Simulation summary

C4H10N12O8 [No. 15], under an applied pressure of 3 GPa | r²SCAN+D3(BJ) (remark: doubtful: the k-points may have missed a band edge, or a crossing of bands) | m_h* (harmonic average over directions) 2.064 m_e
TaScSr2O6 [No. 123] | mBJ (remark: doubtful) | m_h* (harmonic average over directions) 1.652 m_e
TlNaKPO4 [No. 82] | HSE06 (remark: doubtful) | m_h* (harmonic average over directions) 1.270 m_e
BiBa2Cl [No. 166] | WC | m_h* (harmonic average over directions) 0.473 m_e
YLa3Cd2O8 [No. 38] | TASK (remark: doubtful) | m_h* (harmonic average over directions) 0.780 m_e
C2H12Ga2N2 [No. 14], under an applied pressure of 2 GPa | rVV10 (remark: doubtful) | m_h* (harmonic average over directions) 1.809 m_e
Ga2SeS [P2/m], +1% uniaxial strain along [010] | PBEsol | m_h* (harmonic average over directions) 0.557 m_e | strain energy E_s 0.493 meV per atom | σ_uniaxial (tensile > 0) 0.779 GPa
BiSe2 [No. 12] | r²SCAN+D3(BJ) | m_h* (harmonic average over directions) 0.245 m_e